First-principles data

1. Si₂C [C222₁, orthorhombic], (010)-oriented surface, 7.3 Å thick layer: DFT-PBEsol (remark: doubtful: it includes the strain energy of another functional's geometry) E_surf 1.7 J/m²
2. Ru₂NbTa [P4/mmm, tetragonal], (110)-oriented surface, 4.3 Å thick layer: DFT-PBE E_surf 2.3 J/m²